DFT results

Crystal & Space group & Case & Functional & Remark & Result \\
\hline
NiZr₂S₄ & Cm & neutral zirconium-on-nickel antisite defect (Zr_Ni), 35-atom supercell & GGA-PBEsol & doubtful: it relaxed to a cell whose proportions differ from the given one's by over 8% & calculated energy separation between the highest filled and lowest empty states 0.000 eV \\
ordered CsCuS₀.₅Se₀.₅ & Amm2 & neutral copper-on-sulfur antisite defect (Cu_S), 36-atom supercell & GW (G₀W₀@r2SCAN) & - & calculated energy separation between the highest filled and lowest empty states 1.583 eV \\
ordered W₀.₂₅Mo₀.₇₅Se₀.₇₅Te₁.₂₅ & P1 & neutral molybdenum-on-tellurium antisite defect (Mo_Te) (site 2 of 5), 24-atom supercell & r2SCAN+rVV10 & - & calculated energy separation between the highest filled and lowest empty states 0.132 eV \\
PtZrSe₄ & C2/m & neutral native platinum interstitial (Ptᵢ), 36-atom supercell & HSE06+D3(BJ) & - & calculated energy separation between the highest filled and lowest empty states 0.137 eV \\
BaB₂VO₆ & R3̄ & mercury atom occupying a boron lattice site (Hg_B), 1-in-8 replacement & HSE & - & calculated energy separation between the highest filled and lowest empty states 0.000 eV; M_tot per cell 3 μB; largest on-site spin moment 1.004 μB \\
AlCoGd₃S₇ & P6₃ & - & GGA-PBEsol & - & calculated energy separation between the highest filled and lowest empty states 0.000 eV \\
Ba2LaTaO6 & R-3 & Cr substituting for Ta, 1 in 4 & DSH & - & calculated energy separation between the highest filled and lowest empty states 2.906 eV; M_tot per cell 1 μB; largest on-site spin moment 1.357 μB \\
B4P2AsSb & R3m & neutral As vacancy, 72-atom cell & HSE & - & calculated energy separation between the highest filled and lowest empty states 0.000 eV; M_tot per cell 1 μB; largest on-site spin moment 0.162 μB \\
ordered Ta₀.₂₅Nb₀.₇₅P & P1 & hafnium atom occupying a tantalum lattice site (Hf_Ta), 1-in-4 replacement & r²SCAN & - & calculated energy separation between the highest filled and lowest empty states 0.000 eV \\
ordered Sn₀.₁₂₅Ge₀.₁₂₅Si₀.₇₅ & Pmm2 & indium atom occupying a germanium lattice site (In_Ge), 1-in-4 replacement & GGA-PBEsol & - & calculated energy separation between the highest filled and lowest empty states 0.000 eV \\
ordered Ge₀.₆₈₇₅Si₀.₃₁₂₅ & Cm & phosphorus atom occupying a germanium lattice site (P_Ge) (site 8 of 11), 1-in-33 replacement & WC & - & calculated energy separation between the highest filled and lowest empty states 0.000 eV \\
ordered GaTe₀.₅Se₀.₂₅S₀.₂₅ & - & neutral vacant gallium site (Va_Ga) (site 7 of 8) in a sheet, 32-atom supercell & PBEsol+D3(BJ) & - & calculated energy separation between the highest filled and lowest empty states 0.000 eV \\
TiPt3SSe7 & Cm & neutral Pt vacancy (site 2 of 3), 24-atom cell & LDA & - & calculated energy separation between the highest filled and lowest empty states 0.000 eV \\
AlGa₂BAs₄ & R3m & neutral vacant aluminum site (Va_Al), 72-atom supercell & optPBE-vdW & - & calculated energy separation between the highest filled and lowest empty states 0.000 eV \\
zinc blende GaAs & - & tantalum atom occupying a gallium lattice site (Ta_Ga), 1-in-16 replacement & HISS & - & calculated energy separation between the highest filled and lowest empty states 1.318 eV; M_tot per cell 2 μB; largest on-site spin moment 0.994 μB \\
Al₃Ga₃As₄Sb₂ & P3m1 & - & BEEF-vdW & - & calculated energy separation between the highest filled and lowest empty states 0.000 eV \\
GeSi2C3 & Cm & B substituting for Si (3-fold site), 1 in 12 & GGA-PBEsol & - & calculated energy separation between the highest filled and lowest empty states 0.000 eV \\
ordered Ba₀.₅Sr₀.₅Cl₂ & R3̄m & oxygen atom occupying a chlorine lattice site (O_Cl) (10-fold site), 1-in-16 replacement & LC-ωPBE & - & calculated energy separation between the highest filled and lowest empty states 9.702 eV; M_tot per cell 1 μB; largest on-site spin moment 0.735 μB \\
In₂PBi & I4̄2d & arsenic atom occupying a bismuth lattice site (As_Bi), 1-in-8 replacement & sX-LDA & doubtful: the k-points may have missed a band edge, or a crossing of bands & calculated energy separation between the highest filled and lowest empty states 0.068 eV \\
Al₂CaO₄ & P2₁/m & potassium atom occupying a calcium lattice site (K_Ca), 1-in-4 replacement & revM06 & - & calculated energy separation between the highest filled and lowest empty states 0.000 eV \\
ordered Cd₀.₆₂₅Hg₀.₃₇₅Te & Fmm2 & gallium atom occupying a mercury lattice site (Ga_Hg) (site 1 of 2), 1-in-6 replacement & GGA-PBEsol & - & calculated energy separation between the highest filled and lowest empty states 0.000 eV \\
ZrSr₂O₄ & Pbam & arsenic atom occupying an oxygen lattice site (As_O) (5-fold site), 1-in-16 replacement & r²SCAN & - & calculated energy separation between the highest filled and lowest empty states 0.744 eV \\
LiFeAl2O6 & C2/m & Ru substituting for Fe, 1 in 5 & WC & not the ground state & calculated energy separation between the highest filled and lowest empty states 0.000 eV \\
Ag₈Ca₃ & Im3̄m & indium atom occupying a silver lattice site (In_Ag) (6-fold site), 1-in-32 replacement & HSE & - & calculated energy separation between the highest filled and lowest empty states 0.000 eV \\
AlMnY₃S₇ & P6₃ & bismuth atom occupying a sulfur lattice site (Bi_S) (site 3 of 3), 1-in-14 replacement & LDA & not the ground state; doubtful: the moment doesn't fit the electron count, so bands are partly filled on this k-mesh & calculated energy separation between the highest filled and lowest empty states 0.000 eV \\
USrSe₂O₈ & P1̄ & neutral vacant oxygen site (Va_O) (site 3 of 8), 24-atom supercell & HSE & - & calculated energy separation between the highest filled and lowest empty states 2.211 eV \\
zinc blende InP & - & titanium atom occupying an indium lattice site (Ti_In), 1-in-16 replacement & HSE & - & calculated energy separation between the highest filled and lowest empty states 0.804 eV; M_tot per cell 1 μB; largest on-site spin moment 0.840 μB \\
NaAgF4 & I4/mcm & neutral Na-on-Ag antisite, 24-atom cell & DD-PBE0 & doubtful: the cell, or its vacuum, may be too small for this result & calculated energy separation between the highest filled and lowest empty states 1.421 eV \\
Bi₂CaO₄ & C2/m & zirconium atom occupying a bismuth lattice site (Zr_Bi), 1-in-8 replacement & SCAN0 & - & calculated energy separation between the highest filled and lowest empty states 0.000 eV \\
Ti3InN & R-3m & Bi substituting for Ti, 1 in 21 & r²SCAN & - & calculated energy separation between the highest filled and lowest empty states 0.000 eV \\
RbTaP2O8 & C2/m & neutral Ta interstitial, 36-atom cell & DD-r2SCANH & - & calculated energy separation between the highest filled and lowest empty states 3.131 eV; M_tot per cell 1 μB; largest on-site spin moment 0.492 μB \\
SnSrO₃ & Imma & phosphorus atom occupying an oxygen lattice site (P_O) (4-fold site), P doping level: 16.7% & HSEsol & - & calculated energy separation between the highest filled and lowest empty states 0.157 eV; M_tot per cell 1 μB; largest on-site spin moment 0.539 μB \\